Q: What does r2SCAN+rVV10 give for Hf3GaGe4Te [I-4m2]?
A: The cell volume per atom is 18.8 Å³ per atom.

Q: What does HSE06 give for ZnBeGe2N4 [I-4]?
A: The calculated smallest valence-to-conduction band separation at the same k-point is 3.83 eV.

Task: estimate the HSE06 result for RbAgTe [P-1].
Answer: calculated smallest valence-to-conduction band separation at the same k-point 2.07 eV and calculated Eg^SOC 1.90 eV

Task: estimate the HSE06 result for Mo7Si16AsO48 [P1].
Answer: heat of formation -2.45 eV atom⁻¹